compound	space group	functional	spin splitting ΔE_VB [meV]	spin-splitting parameter α of the valence band [eV Å]	CB spin splitting [meV]	k-linear conduction-band spin-splitting coefficient [eV Å]
BiGaHfO5	C2/c	r2SCAN + spin-orbit coupling	0.00	0.00	0.00	0.00